DFT results

formula & system & theory & remark & result \\
\hline
conversion of cyclo[C(CH3)(NCH3)N(CH3)Si]* into SiN(C(CH3)(NCH3))(CH3)* on nickel(111) & - & r2SCAN+rVV10//rev-vdW-DF2 & not checked against measurements; a bond is so stretched that an adsorbate may be little more than its pieces & energy of reaction with all species adsorbed separately -0.52 eV \\
the aqueous oxidation of the Si-Ge bond of SiH(OH)2-GeH3 (a cluster model of SiGe) by H2O2 with HF & 3 further explicit waters, etchant at 1 mol/L, its parts already together, multistep oxidation & ωB97M-V/SMD//B3LYP-D4 & this method missed its lab check; ωB97M-V's barriers for Ge and SiGe are far above those from measured etch rates & maximum Gibbs energy rise from the reactants or any minimum to a later transition state at 25 °C 85.3 kJ mol⁻¹; log10(k_Eyring/s⁻¹) per bond at 25 °C with 1 mol/L pre-associated etchant -2.2 \\
acidic Sc–N hydrolysis (cluster: Sc(OH)F(H2O)-NHSc(OH)2(H2O), model for: ScN, etchant: aq. H3O⁺) & 1 M etchant, +3 explicit H2O, hydrolytic cleavage & ωB97M-V/SMD//B3LYP-D4 & this method missed its lab check; includes the metal's uptake of water; the metal may hold too few waters; forms with a further bridge, which can be much lower, were left out & reactant complex (RC) electronic energy relative to infinitely separated reactants -205.7 kJ mol⁻¹; electronic energy of the transition state relative to the separated reactants (Sc-N breaks and H transfer) -148.7 kJ/mol; electronic energy of the exit-channel complex relative to the separated-reactant asymptote -253.5 kJ mol⁻¹ \\
Zn atom inserted into amorphous La2O3 & energetically preferred site of each cell, arithmetic mean over cells & r2SCAN & not checked against measurements; a learned potential made the glass; charge or spin leaves the guest in some cells & (+2/0) CTL above the VBM 2.67 eV \\